compound  space group  functional  formation energy per atom [eV per atom]
SnHfV2S8  P2/m  r2SCAN+D3(BJ)  -1.09